First-principles data

Compound & Case & Functional & Remark & Energy or enthalpy relative to AbbA BccB stacking [meV per unit cell] & d_int (distance between the layers' facing atomic planes) [Å] \\
\hline
two parallel GaS layers in AbbA AbbA registry & under a vertical pressure of 4 GPa, sites lettered from the bottom, anions in capitals & rev-vdW-DF2 & not checked against measurements & 229.94 & 3.295 \\